DFT results

r²SCAN gives NiRh₂V [P4/mmm, tetragonal] a Fermi-level DOS projected onto V 3d orbitals (per eV per V atom) of 0.64, a Fermi-level DOS projected onto Ni 3d orbitals (per eV per Ni atom) of 0.43 and a Fermi-level DOS projected onto Rh 4d orbitals (per eV per Rh atom) of 0.37.

r²SCAN gives B₃GdLi₆O₉ [P2₁/c, monoclinic] a magnetic moment per atom of 0.00 μ_B/atom.

r²SCAN gives Al₂Ga₇Y₃ [Cmmm, orthorhombic] a Vzz at the Al nucleus of -0.18 ×10²¹ V/m², an Al quadrupolar asymmetry parameter ηQ of 0.15, an abs(CQ) for Al of 0.629 MHz and a frequency of the uppermost Al NQR line of 0.188 MHz.

r²SCAN predicts that Hf₃Mn₂Rh [P4/mmm, tetragonal] has a density of 12.9 g cm⁻³.

r²SCAN gives Ga₂TiV₂ [P4/mbm, tetragonal] a worst-axis ρ0λ of 41.7 ×10⁻¹⁶ Ω m².

r²SCAN gives Ce2NiO2Se2 [P-4m2] a Fermi-level DOS projected onto Ce 5d orbitals (per eV per Ce atom) of 0.064, a Fermi-level DOS projected onto Ce 4f orbitals (per eV per Ce atom) of 2.05, a Fermi-level DOS projected onto Ni 3d orbitals (per eV per Ni atom) of 0.56, a Fermi-level DOS projected onto O 2p orbitals (per eV per O atom) of 0.035 and a Fermi-level DOS projected onto Se 4p orbitals (per eV per Se atom) of 0.19.

HSE06 predicts that IrK₂Li₂O₄ [C2/m, monoclinic] has a computed direct band gap of 1.56 eV.

r²SCAN gives MnFe4Ir15 [P4/mmm] a density of states at the Fermi level of 0.78 per eV per atom.

r²SCAN predicts that CuSe [Cmcm, orthorhombic] has an average Cu Bader charge of 0.43 e and an average Se Bader charge of -0.43 e.

r2SCAN+rVV10 gives K3CeY3Se8 [R-3m] a computed direct band gap of 1.11 eV.

r²SCAN gives Mg4HfAu5 [P4/mmm] a Mg–Au nearest-neighbor distance of 2.83 Å and a Hf–Au nearest-neighbor distance of 2.92 Å.

r²SCAN gives Au₃BiO₆ [C2/m, monoclinic] an average Bi Bader charge of 2.04 e, an average Au Bader charge of 1.21 e and an average O Bader charge of -0.95 e.